crystal; space group; functional; remark; formation energy per atom [eV atom⁻¹]
CaCuRuGe2; I-4m2; r2SCAN+rVV10; -; -0.43
Pt4Ir; I4/m, #87; DFT-PBEsol; -; 0.05
Sc3ZrSb2; P-4m2; DFT-r2SCAN; -; -0.88
CaAu2SiSe2Te2; C2, #5; DFT-r2SCAN; doubtful: the cell's symmetry or starting geometry may have kept it from a lower structure; -0.57
Sr2Ta2O7; C2/m; DFT-r2SCAN; -; -3.22
Li4OBr2; I4/mmm; DFT (LDA); -; -1.93
PtSbTe; Pmn21, #31; DFT-HSE06; -; -0.49
YGeBi; Cmcm, #63; DFT-HSE06; -; -0.68
AlGa2BN4; P-42m, #111; DFT-HSE06; -; -0.75
GaCdAsTe; R3m, #160; MACE-MPA-0 (machine-learned potential); -; -0.31
NiPtSi; P3m1, #156; MACE-MPA-0 (machine-learned potential); -; -0.52
ZnSc2Si2; P4/mbm, #127; DFT-PBEsol; -; -0.74
IrRbK2H6; Fm-3m, #225; DFT (LDA); -; -0.49
ordered Mg0.75Hg0.25S0.75Te0.25; Pmm2, #25; DFT (LDA); -; -1.10
InAgAu4; C2/m, #12; DFT-r2SCAN; -; -0.12
CuCd2Pt3; P-3m1, #164; WC; -; -0.14